Computed values

When Sr5InAl5 [P-6m2] is calculated with r2SCAN meta-GGA, the CIELAB lightness L* is 77, the CIE a* is -1, the CIELAB yellow-blue coordinate b* is 2 and the C* (CIELAB color) is 3.
We ran r2SCAN meta-GGA on Mg2AgAu2 [P4/mbm] and found that its CIELAB lightness L* is 93, its CIE a* is 0.00, its CIELAB yellow-blue coordinate b* is 2 and its C* (CIELAB color) is 2.
We ran r2SCAN meta-GGA on Ag4GeP10 [R3m] and found that its CIELAB lightness L* is 68, its CIE a* is -1, its CIELAB yellow-blue coordinate b* is 0.00 and its C* (CIELAB color) is 1.
We ran r2SCAN meta-GGA on Ti2V2Al3 [Cmmm] and found that its CIELAB lightness L* is 80, its CIE a* is 1, its CIELAB yellow-blue coordinate b* is 5 and its C* (CIELAB color) is 5.